Calculated properties

formula  symmetry  case  functional  remark  result
trigonal Cd$_4$Mg$_2$S$_3$Se$_3$  P3m1, #156  -  DFT-PBEsol  -  conduction-band effective mass 0.13 m0
monoclinic TiGe$_3$O$_8$  C2/m, #12  on the lattice of TiSi3O8  DFT-PBE  -  nearest-neighbor distance averaged over all atoms 1.837 Å; ⟨d$_{NN}$⟩ (Ge site, 6-fold coordination) 1.839 Å
tetragonal Ba$_3$TiO$_5$  I4/mcm, #140  -  DFT-PBE  doubtful  hole eff. mass (directional harmonic avg.) 1.318 m0
Hg3AsSe4I  -  sheet, +2% biaxial strain in its plane  RPBE  doubtful  ionization energy 5.65 eV